trigonal ZnAlSbTe (P3m1) by r2SCAN+rVV10 => calculated density 4.94 g/cm³, energy relative to the most stable decomposition products 13 meV atom⁻¹, atomisation energy per atom 3.06 eV/atom
tetragonal Zr$_{3}$TiCu$_{2}$ (P4mm) by r2SCAN => calculated density 6.80 g/cm³, energy relative to the most stable decomposition products 15 meV atom⁻¹, atomisation energy per atom 5.03 eV/atom, electronic density of states at the Fermi level N(E$_{F}$) 0.54 per eV per atom